interfacial Mg in the Mo(110)/N-TiN(111) coincidence interface (N-terminated TiN), one solute atom per 0.98 nm², with TiN strained 0.2% and -2.7% to fit a 14:13 surface-cell match at 0.8° rotation | r2SCAN (remark: this method missed its lab check; an idealized interface, with no sites tried inside the TiN; the fracture surfaces are metastable) | free-surface minus interface segregation energy per solute atom (Rice-Wang, negative = embrittling), with the solute on the TiN fracture surface -2.62 eV | W_sep(segregated) − W_sep(clean) per unit area, solute on the TiN fracture surface -0.43 J m⁻²
F at the symmetric [1-210] tilt grain boundary with (10-13) boundary plane in hcp Ru, solute concentration at the boundary of 1 atom/0.67 nm² | RPBE (remark: only its sign in r2SCAN was checked against measurements) | Rice-Wang change in work of separation per solute atom, solute left in its as-cleaved position (negative if embrittling) -3.20 eV
Cl_Ni at the coincidence interface of Pnma NiSi(010) with a graphene bilayer, 1 solute per 1.13 nm², 4:21 surface-cell coincidence, twist 12.6°, graphene strain 2.4% and 1% | rev-vdW-DF2 (remark: the same calculation in r2SCAN missed its lab check; an idealized interface, with no sites tried inside the graphene) | free-surface minus interface segregation energy per solute atom (Rice-Wang, negative = embrittling), with the solute on the NiSi fracture surface -0.99 eV
B-doped Σ17(410)[001] symmetric tilt grain boundary in fcc Cu, solute concentration at the boundary of 1 atom/0.79 nm² | RPBE (remark: only its sign in r2SCAN was checked against measurements) | Rice-Wang change in work of separation per solute atom, solute at its most stable site on either fracture surface (negative if embrittling) 0.51 eV
S substituting for Cu at the coincidence interface of Al-terminated θ-CuAl2(001) with TiN(001), one solute atom per 0.72 nm², with TiN strained 0.3% and 0.3% to fit a 1:4 surface-cell match at 0° rotation | r2SCAN (remark: this method missed its lab check; an idealized interface, with no sites tried inside the TiN) | free-surface minus interface segregation energy per solute atom (Rice-Wang, negative = embrittling), with the solute on the TiN fracture surface -0.35 eV | W_sep(segregated) − W_sep(clean) per unit area, solute on the TiN fracture surface -0.08 J m⁻²
gold at the Σ5 (210)[001] symmetric tilt grain boundary in bcc molybdenum, solute concentration at the boundary of 1 atom/0.89 nm² | RPBE (remark: only its sign in r2SCAN was checked against measurements) | Rice-Wang change in work of separation per solute atom, solute at its most stable site on either fracture surface (negative if embrittling) -1.36 eV
titanium at the Σ9 (114)[1-10] symmetric tilt grain boundary in bcc tungsten, solute concentration at the boundary of 1 atom/0.85 nm² | r2SCAN (remark: only its sign was checked against measurements) | Rice-Wang change in work of separation per solute atom, solute at its most stable site on either fracture surface (negative if embrittling) -0.16 eV | change in work of separation per area, solute in the most favourable surface site on either side of the fracture -0.03 J m⁻²
Sn substituting for Al at the Σ5 (310)[001] symmetric tilt grain boundary in CsCl-type RhAl, one solute atom per 0.84 nm² | PBEsol (remark: not checked against measurements) | Rice-Wang change in work of separation per solute atom, solute left in its as-cleaved position (negative if embrittling) -0.06 eV
Mn-for-Ni substitution at the NiAl(110)‖bcc-Ta(110) coincidence interface, one solute atom per 0.70 nm², with Ta strained 0.1% and 0.1% to fit a 2:3 surface-cell match at 0° rotation | PBEsol (remark: the same calculation in r2SCAN missed its lab check; an idealized interface, with no sites tried inside the Ta; the conductor would break within itself first) | change in ideal work of separation per segregant atom, Rice-Wang thermodynamic model, segregant on the Ta fracture surface (negative if embrittling) 1.19 eV
Ti segregated to the coincidence interface between Ru(0001) and O-terminated alpha-quartz SiO2(0001), one solute atom per 0.82 nm², with SiO2 strained -0.9% and -0.9% to fit a 13:4 surface-cell match at 13.9° rotation | PBEsol (remark: the same calculation in r2SCAN missed its lab check; an idealized interface, with no sites tried inside the SiO2; the fracture surfaces are metastable; the bare oxygen-rich face may have a lower form) | change in ideal work of separation per segregant atom, Rice-Wang thermodynamic model, segregant on the Ru fracture surface (negative if embrittling) 2.53 eV
F segregated to the coincidence interface between Ir(111) and N-terminated wurtzite AlN(000-1), one solute atom per 0.77 nm², with AlN strained 1% and 1% to fit a 4:3 surface-cell match at 30° rotation | r2SCAN (remark: this method missed its lab check; an idealized interface, with no sites tried inside the AlN; a lower, rearranged form isn't counted; a lower, rearranged form on a fracture surface isn't counted; the fracture surfaces are metastable) | change in ideal work of separation per segregant atom, Rice-Wang thermodynamic model, segregant on the Ir fracture surface (negative if embrittling) -1.68 eV | ΔW_sep (solute on the Ir fracture surface) -0.35 J m⁻²
interstitial N at the (112)[1-10] symmetric tilt grain boundary in θ-CuAl2, one solute atom per 0.83 nm² | PBEsol (remark: not checked against measurements; it's nearly two separate defects in one place; on the faces it's nearly two separate defects; the fracture surfaces are metastable; may depend strongly on the coverage) | Rice-Wang change in work of separation per solute atom, solute left in its as-cleaved position (negative if embrittling) 0.41 eV
interstitial C at the coincidence heterointerface joining Al-terminated θ-phase CuAl2(001) to Ta-terminated WC-structured TaN(0001), one solute atom per 1.08 nm², with TaN strained 0.1% and -3.7% to fit a 3:15 surface-cell match at 15° rotation | PBEsol (remark: the same calculation in r2SCAN missed its lab check; an idealized interface, with no sites tried inside the TaN; the fracture surfaces are metastable; may depend strongly on the coverage; the conductor would break within itself first) | free-surface minus interface segregation energy per solute atom (Rice-Wang, negative = embrittling), with the solute on the TaN fracture surface -0.83 eV
B at the Cu(111)/B1-TaN(111) CSL interface (Ta termination), one solute atom per 0.72 nm², with TaN strained -2.3% and -2.3% to fit a 13:9 surface-cell match at 13.9° rotation | PBEsol (remark: the same calculation in r2SCAN missed its lab check; an idealized interface, with no sites tried inside the TaN; the partner has distorted; the conductor would break within itself first) | change in ideal work of separation per segregant atom, Rice-Wang thermodynamic model, segregant on the Cu fracture surface (negative if embrittling) 1.44 eV
Al substituting for Si at the coincidence interface of tetragonal WSi2(110) with N-terminated TiN(111), one solute atom per 0.71 nm², with TiN strained 1.2% and 0.4% to fit a 4:9 surface-cell match at 0.2° rotation | RPBE (remark: the same calculation in r2SCAN missed its lab check; an idealized interface, with no sites tried inside the TiN; the fracture surfaces are metastable) | free-surface minus interface segregation energy per solute atom (Rice-Wang, negative = embrittling), with the solute on the TiN fracture surface 0.20 eV
interstitial O at the coincidence interface of C54 TiSi2(001) with N-terminated TiN(111), one solute atom per 1.38 nm², matched at 7:19 surface cells, rotated by 4.2°, TiN strained by -3.1% and -3.6%, with a the shortest axis and c the longest | RPBE (remark: the same calculation in r2SCAN missed its lab check; an idealized interface, with no sites tried inside the TiN; may depend strongly on the coverage; the fracture surfaces are metastable; the host has moments that may be an artifact; the conductor would break within itself first) | free-surface minus interface segregation energy per solute atom (Rice-Wang, negative = embrittling), with the solute on the TiSi2 fracture surface -1.83 eV
grain-boundary Si in bcc Ta, S3 (111)[1-10] symmetric tilt boundary, solute concentration at the boundary of 1 atom/0.76 nm² | r2SCAN (remark: only its sign was checked against measurements; the host has moments that may be an artifact) | Rice-Wang change in work of separation per solute atom, solute at its most stable site on either fracture surface (negative if embrittling) 0.15 eV | change in work of separation per area, solute in the most favourable surface site on either side of the fracture 0.03 J m⁻²
Ni at the Ir(111)/TaN(0001) coincidence interface with Ta-terminated WC-type TaN, one solute atom per 1.02 nm², with TaN strained 2.7% and 2.7% to fit a 16:13 surface-cell match at 13.9° rotation | RPBE (remark: the same calculation in r2SCAN missed its lab check; an idealized interface, with no sites tried inside the TaN; the conductor would break within itself first) | free-surface minus interface segregation energy per solute atom (Rice-Wang, negative = embrittling), with the solute on the TaN fracture surface -0.40 eV
interfacial O in the Cu(111)/Si3N4(0001) coincidence interface (beta polymorph of Si3N4), one solute atom per 0.50 nm², with Si3N4 strained -0.3% and -0.3% to fit a 9:1 surface-cell match at 0° rotation | PBEsol (remark: the same calculation in r2SCAN missed its lab check; an idealized interface, with no sites tried inside the Si3N4; the fracture surfaces are metastable; the conductor would break within itself first; includes a transfer of charge that parted faces wouldn't have) | free-surface minus interface segregation energy per solute atom (Rice-Wang, negative = embrittling), with the solute on the Si3N4 fracture surface 1.02 eV
interfacial Ag in the Ir(111)/Si3N4(0001) coincidence interface (beta polymorph of Si3N4), one solute atom per 1.60 nm², with Si3N4 strained 3.2% and 3.2% to fit a 25:3 surface-cell match at 30° rotation | RPBE (remark: the same calculation in r2SCAN missed its lab check; an idealized interface, with no sites tried inside the Si3N4; the fracture surfaces are metastable; includes a transfer of charge that parted faces wouldn't have) | free-surface minus interface segregation energy per solute atom (Rice-Wang, negative = embrittling), with the solute on the Si3N4 fracture surface 0.51 eV
P substituting for Al at the Σ5 (210)[001] symmetric tilt grain boundary in NiAl with the CsCl structure, solute concentration at the boundary of 1 atom/0.73 nm² | r2SCAN (remark: not checked against measurements; the host has moments that may be an artifact) | Rice-Wang change in work of separation per solute atom, solute at its most stable site on either fracture surface (negative if embrittling) -1.01 eV | change in work of separation per area, solute in the most favourable surface site on either side of the fracture -0.22 J m⁻² | free-surface segregation energy ΔE_seg^FS in NiAl, relative to the solute on a substitutional bulk site, for the most stable site on either fracture surface (negative = segregation favored) -2.07 eV
interstitial O at the coincidence interface of Si-terminated NiSi2(111) with N-terminated TiN(111), one solute atom per 0.88 nm², matched at 7:12 surface cells, rotated by 10.9°, TiN strained by -2.8% and -2.8% | RPBE (remark: the same calculation in r2SCAN missed its lab check; an idealized interface, with no sites tried inside the TiN; the fracture surfaces are metastable; the conductor would break within itself first) | free-surface minus interface segregation energy per solute atom (Rice-Wang, negative = embrittling), with the solute on the TiN fracture surface 1.65 eV
B at the coincidence interface of Cu(111) with Si-terminated 3C-SiC(111), one solute atom per 0.72 nm², matched at 13:9 surface cells, rotated by 13.9°, SiC strained by -1.4% and -1.4% | PBEsol (remark: the same calculation in r2SCAN missed its lab check; an idealized interface, with no sites tried inside the SiC; the conductor would break within itself first) | change in ideal work of separation per segregant atom, Rice-Wang thermodynamic model, segregant on the Cu fracture surface (negative if embrittling) 0.67 eV
Mo-for-Ru substitution at the coincidence-site-lattice interface of RuAl(110) with O-terminated α-quartz SiO2(0001), one solute atom per 1.26 nm², with SiO2 strained 1.1% and -1% to fit a 10:6 surface-cell match at 0° rotation | r2SCAN (remark: this method missed its lab check; an idealized interface, with no sites tried inside the SiO2; the partner has distorted; may not be fully relaxed; the host has moments that may be an artifact; the interface was relaxed in a higher electronic state; the conductor would break within itself first; the fracture surfaces are metastable; the bare oxygen-rich face may have a lower form) | free-surface minus interface segregation energy per solute atom (Rice-Wang, negative = embrittling), with the solute on the RuAl fracture surface 0.23 eV | W_sep(segregated) − W_sep(clean) per unit area, solute on the RuAl fracture surface 0.03 J m⁻²
Si located at the Σ5 (001) twist grain boundary of fcc Al, solute concentration at the boundary of 1 atom/0.80 nm² | PBEsol (remark: only its sign in r2SCAN was checked against measurements) | Rice-Wang change in work of separation per solute atom, solute at its most stable site on either fracture surface (negative if embrittling) 0.11 eV
As at the coincidence interface of Cu(111) with Ru(0001), one solute atom per 0.72 nm², matched at 13:12 surface cells, rotated by 16.1°, Ru strained by -2.7% and -2.7% | r2SCAN (remark: this method missed its lab check; an idealized interface, with no sites tried inside the Ru; the conductor would break within itself first) | change in ideal work of separation per segregant atom, Rice-Wang thermodynamic model, segregant on the Ru fracture surface (negative if embrittling) -1.67 eV | ΔW_sep (solute on the Ru fracture surface) -0.37 J m⁻²
Ti substituting for Al at the coincidence interface of RuAl(110) with Si-terminated 3C-SiC(111), one solute atom per 1.64 nm², matched at 13:20 surface cells, rotated by 16.1°, SiC strained by 0.8% and -1.3% | PBEsol (remark: the same calculation in r2SCAN missed its lab check; an idealized interface, with no sites tried inside the SiC) | free-surface minus interface segregation energy per solute atom (Rice-Wang, negative = embrittling), with the solute on the RuAl fracture surface 0.01 eV
Mn segregated to the coincidence interface between Rh(111) and N-terminated wurtzite AlN(000-1), one solute atom per 0.75 nm², with AlN strained -0.1% and -0.1% to fit a 4:3 surface-cell match at 30° rotation | PBEsol (remark: the same calculation in r2SCAN missed its lab check; an idealized interface, with no sites tried inside the AlN) | change in ideal work of separation per segregant atom, Rice-Wang thermodynamic model, segregant on the Rh fracture surface (negative if embrittling) 0.38 eV
Co-for-Rh substitution at the coincidence-site-lattice interface of RhAl(110) with O-terminated α-quartz SiO2(0001), one solute atom per 1.25 nm², with SiO2 strained 0.9% and -1.1% to fit a 10:6 surface-cell match at 0° rotation | PBEsol (remark: the same calculation in r2SCAN missed its lab check; an idealized interface, with no sites tried inside the SiO2; the partner has distorted; the conductor would break within itself first; the fracture surfaces are metastable; the bare oxygen-rich face may have a lower form) | free-surface minus interface segregation energy per solute atom (Rice-Wang, negative = embrittling), with the solute on the RhAl fracture surface 0.45 eV
Co substituting for Al at the Σ9 (221)[1-10] symmetric tilt grain boundary in CsCl-type RuAl, one solute atom per 0.80 nm² | RPBE (remark: not checked against measurements; the fracture surfaces are metastable) | Rice-Wang change in work of separation per solute atom, solute left in its as-cleaved position (negative if embrittling) 0.14 eV
boron at the (0001)/(0001) ruthenium–titanium coincidence interface, one solute atom per 1.01 nm², with Ti strained 2.2% and 2.2% to fit a 16:13 surface-cell match at 13.9° rotation | RPBE (remark: the same calculation in r2SCAN missed its lab check; an idealized interface, with no sites tried inside the Ti; the conductor would break within itself first) | change in ideal work of separation per segregant atom, Rice-Wang thermodynamic model, segregant on the Ru fracture surface (negative if embrittling) 0.39 eV
tantalum at the coincidence-lattice interface of iridium (111) with the nitrogen-terminated (111) face of TiN, one solute atom per 1.02 nm², with TiN strained 0.8% and 0.8% to fit a 16:13 surface-cell match at 13.9° rotation | r2SCAN (remark: this method missed its lab check; an idealized interface, with no sites tried inside the TiN) | change in ideal work of separation per segregant atom, Rice-Wang thermodynamic model, segregant on the Ir fracture surface (negative if embrittling) 0.33 eV | ΔW_sep (solute on the Ir fracture surface) 0.05 J m⁻²